Computed values

| Crystal | Case | Functional | Remark | Fermi-contact hyperfine coupling a for silicon-29 [MHz] | A_dip(²⁹Si) (A∥ = A_iso + 2A_dip) [MHz] |
|---|---|---|---|---|---|
| 3C-CSi | silver incorporated on the silicon sublattice, 3C polytype, charge +1, spin 1, about C3v symmetry, nucleus: Si with 4 C at 1.87 to 1.89 Å, 3.76 Å from the atom with the most spin, mean of 3 alike | HSE06 | the isotropic part lacks core polarization | -3.59 | -0.27 |